First-principles data

amorphous TiO2 network, reaction Ti-O + H2O → Ti-OH + H-O of one molecule with one Ti-O bond, site selected as typical, Ti–O distance 1.77 Å, first shell of 6 O for the attacked Ti and 2 Ti for the leaving O, Ti–O–Ti = 155°
functional: r²SCAN+rVV10
remark: barely checked against measurements; a learned potential made the glass; other bonds change too; probably about 0.2 eV too low, to judge by coupled cluster on molecules; the search is unsure in glasses with a metal; includes the molecule's move from another atom, where it may react more easily; the attacked bond doesn't fully break
reaction barrier measured from the molecule's most stable state beside the bond: 0.84 eV

hydrogen-passivated (2×1) reconstruction of the silicon (001) surface, outside the reaction site, reaction Si2H6(g) → SiH3* + SiH3* (dissociative adsorption; SiH3 goes to the As atom and SiH3 to the Si atom) at the two atoms of one dimer (bare Si and bare As), surface cell area 2.36 nm²
functional: RPBE//r²SCAN+rVV10
remark: r2SCAN+rVV10 missed its lab check on barriers
activation barrier from the adsorbed state: 0.50 eV
transition-state energy relative to the separated reactants: 0.79 eV
reverse activation barrier Ea(rev): 0.62 eV
overall activation energy, largest rise from any state to a later one: 0.79 eV

H-covered In0.5Ga0.5P(001)-2×2, reaction In(CH3)3(g) + H* → In(CH3)2* + CH4(g) (exchange with a surface group; the molecule's C atom bonds to the surface group's H atom, and the rest of the molecule stays on the surface) at a surface P atom, one H on each dimer, 1.28 nm² cell
functional: HSE06-D3(BJ)//r²SCAN+rVV10
remark: not checked against measurements; one random arrangement of the alloy
activation barrier from the adsorbed state: 0.86 eV
transition-state energy relative to the separated reactants: -0.36 eV
backward barrier from the adsorbed products: 1.34 eV
ΔE‡_overall, largest rise from any state to a subsequent one, desorption step included: 0.86 eV

clean ruthenium (10-10) surface, reaction HfCl4 → HfCl3* + Cl*, 0.92 nm² surface unit cell
functional: RPBE//r²SCAN+rVV10
remark: r2SCAN+rVV10 missed its lab check on barriers; its electronic state is in doubt; r2SCAN+rVV10's magnetism here may be an artefact
Ea from the adsorbed state: 0.24 eV
transition-state energy relative to the separated reactants: -1.79 eV

a-Si3N4 surface bearing 4.3 NH2 groups and 4.3 NH groups per nm², reaction Ru(chd)(CO)3 → RuC9H8O3(NH2)* (in which the surface's Si-N bond parts, with what it took from the surface in brackets; Ru(chd)(CO)3 = tricarbonyl(1,3-cyclohexadiene)ruthenium), 1.16 nm² surface unit cell
functional: optB88-vdW//r²SCAN+rVV10
remark: r2SCAN+rVV10 missed its lab check on barriers; its edge-sharing tetrahedra may be unusually reactive; one patch of a glass that a learned potential made; the slab has a lower form
Ea from the adsorbed state: 1.70 eV
transition-state energy relative to the separated reactants: 0.79 eV

α-cristobalite SiO2(101) with single silanols (one OH per surface Si) at 4.9 per nm², reaction O-SiCl3* + H2O + H2O → O-SiCl2(OH)* + HCl + H2O (co-reactant's ligand exchange; following O-H* + SiCl4 → O-SiCl3* + HCl; the grafted Si is bonded to one O of the surface), surface cell area 1.63 nm²
functional: ωB97M-V//r²SCAN+rVV10
remark: r2SCAN+rVV10 missed its lab check on barriers; a higher saddle may lie on the way
activation barrier from the adsorbed state: 0.65 eV
transition-state energy relative to the separated reactants: -0.72 eV
reverse barrier from an intermediate: 0.45 eV
ΔE‡_overall, largest rise from any state to a subsequent one, desorption step included: 1.26 eV

H-terminated Si(100)-(2×1) (one H per dimer atom), etch step (*Si)2(*SiH)SiF + HF(g) → (*Si)2SiF2 + *SiH2 (HF breaking the Si-Si dimer bond; biaxially strained by +2%), 1.23 nm² supercell
functional: HSE06-D3(BJ)//r²SCAN+rVV10 with a ωB97M-V cluster correction
remark: r2SCAN+rVV10 missed its lab check on barriers
energy barrier from the adsorbed reactants to the transition state: 1.56 eV
transition-state energy relative to the separated reactants: 1.22 eV
backward barrier: 2.88 eV

aminated monoclinic HfO2(001) surface carrying 3.8 μ-NH2 and 3.8 μ-OH groups per nm², etch step *Hf + *OH + HI(g) → *Hf-I + H2O(g) (HI turning OH into H2O), surface unit cell of 1.06 nm²
functional: RPBE//r²SCAN+rVV10
remark: not checked against measurements; the surface is metastable, as it has a lower form
intrinsic activation energy (relative to the adsorbed reactant): 0.11 eV
transition-state energy relative to the separated reactants: 0.30 eV

hydrogen-passivated (2×1) reconstruction of the germanium (001) surface, outside the reaction site, reaction BH3(g) → BH2* + H* (dissociative adsorption) at the two atoms of one dimer (bare Ge and bare Ge), surface cell area 2.56 nm²
functional: HSE06-D3(BJ)//r²SCAN+rVV10 with a ωB97M-V cluster correction
remark: r2SCAN+rVV10 missed its lab check on barriers
activation barrier from the adsorbed state: 0.02 eV
transition-state energy relative to the separated reactants: -1.37 eV

clean (110) surface of niobium, etch step SF6(g) → 5 F (each on 3 Nb) + SF (on 3 Nb) (SF6 breaking its S-F bond), surface unit cell of 1.23 nm²
functional: RPBE//r²SCAN+rVV10
remark: not checked against measurements
intrinsic activation energy (relative to the adsorbed reactant): 0.13 eV
transition-state energy relative to the separated reactants: 0.28 eV
barrier height for the reverse reaction: 13.90 eV
overall energy barrier (largest energy rise from any state to any later state): 0.28 eV

monoclinic ZrO2(-111), hydroxylated (4.5 bridging OH per nm²), reaction C2H3O2* + H2 → AcOH + H* at a full inhibitor layer of acetic acid (bound by AcOH + OH* → C2H3O2* + H2O; 4.5 per nm²), 1.33 nm² surface unit cell
functional: HSE06-D3(BJ)//r²SCAN+rVV10
remark: r2SCAN+rVV10 missed its lab check on layers' densities and losses; an unconfirmed saddle
Ea from the adsorbed state: 1.06 eV
transition-state energy relative to the separated reactants: 0.83 eV

otherwise adsorbate-free GaAs(110) surface, reaction PH3(g) + CH3* → PH2* + CH4(g) (exchange with a surface group; the molecule's H atom bonds to the surface group's C atom, and the rest of the molecule stays on the surface) at a surface Ga atom, neighbouring As capped by H, 1.35 nm² simulation cell
functional: HSE06-D3(BJ)//r²SCAN+rVV10
remark: not checked against measurements
activation barrier from the adsorbed state: 1.23 eV
transition-state energy relative to the separated reactants: 0.18 eV
backward barrier from the adsorbed products: 1.24 eV

Ir(111) with 8.8×10¹⁴ O/cm² on its terrace, etch step *IrO + *O → IrO2(g) (the Ir is an adatom, and takes O from the terrace), surface unit cell of 1.02 nm²
functional: RPBE//r²SCAN+rVV10
remark: not checked against measurements; a higher saddle may lie on the way
ΔE‡: 0.20 eV

H-terminated Si0.75Ge0.25(001)-(2×1), pseudomorphically strained to Si (−1.0%), reaction Si2H6(g) + H* → SiH3* + SiH4(g) (exchange with a surface group; the molecule's Si atom gives one of its own H atoms to the leaving group, and takes the surface's) at a surface Si atom, surface cell area 2.36 nm²
functional: ωB97M-V//r²SCAN+rVV10 with a CCSD(T) cluster correction
remark: not checked against measurements; one random arrangement of the alloy
activation barrier from the adsorbed state: 2.04 eV
transition-state energy relative to the separated reactants: 1.56 eV
backward barrier from the adsorbed products: 2.11 eV
ΔE‡_overall, largest rise from any state to a subsequent one, desorption step included: 2.04 eV

(0001)-oriented GaN with +3.0% in-plane lattice strain and an otherwise H-covered surface, reaction NH2* + H* → NH3(g) (recombinative desorption) at two neighbouring top atoms (Ga-NH2 and Ga-H), H adatoms at 0.75 per surface atom, 1.11 nm² cell
functional: r²SCAN+rVV10
remark: this method missed its lab check on barriers
forward reaction barrier, Ea,fwd: 1.29 eV
backward barrier from the adsorbed products: 0.55 eV
ΔE‡_overall, largest rise from any state to a subsequent one, desorption step included: 2.59 eV

clean Si0.5Ge0.5(001)-(2×1) surface, pseudomorphically strained to Si (−2.0% strain), reaction PH3(g) → PH2* + H* (dissociative adsorption) at the two atoms of one dimer (bare Si and bare Si), surface cell area 2.36 nm²
functional: HSE06-D3(BJ)//r²SCAN+rVV10
remark: r2SCAN+rVV10 missed its lab check on barriers; one random arrangement of the alloy
activation barrier from the adsorbed state: 0.97 eV
transition-state energy relative to the separated reactants: -0.53 eV
reverse activation barrier Ea(rev): 1.80 eV